Computed values

Q: What does r2SCAN give for a neutral oxygen interstitial in Ga5RuSc [P4/mmm, no. 123] (28-atom cell, chemical potentials of the pure elements)?
A: The ΔE_f is -2.42 eV.

Task: estimate the PBEsol result for the (110) surface of SrCa3Zn2 [P4mm] (5.3 Å film).
Answer: surface energy γ 0.58 J m-2

Q: What does PBEsol give for a neutral vacancy on the molybdenum sublattice in MoY3C3 [Cmcm, no. 63] (28-atom host supercell)?
A: The DOS within ~0.4 eV of E_F is 0.401 states/eV per atom.

Q: What does PET-OMat-S (machine-learned potential) give for a copper-for-iron substitution in FeMn3P2 [Pm, no. 6] (1 out of 4)?
A: The ΔE_sub is 1.17 eV.

Task: estimate the SG4 result for a neutral vacancy on the platinum sublattice in Cu6Pt [R-3m, no. 166] (Cu-rich environment, 28 atoms per supercell) (remark: doubtful: it includes the strain energy of another functional's geometry).
Answer: ΔE_f 1.29 eV

Task: estimate the HSE06 result for a neutral vacancy on the nickel sublattice in CdNi4Lu [F-43m, no. 216] (24-atom host supercell).
Answer: DOS within ~0.4 eV of E_F 0.494 states/eV per atom

Task: estimate the HSE06 result for a neutral vacancy on the lithium sublattice in lithium borohydride (LiBH4) [Ama2, no. 40] (48-atom host supercell).
Answer: calculated electronic gap between occupied and empty levels 0.000 eV and largest atomic spin magnetic moment 0.079 μB

Task: estimate the HSE06 result for the (001) surface of YbNi4P2 [P42/mnm] (5.3 Å film).
Answer: DOS within ~0.2 eV of E_F 0.593 states/eV per atom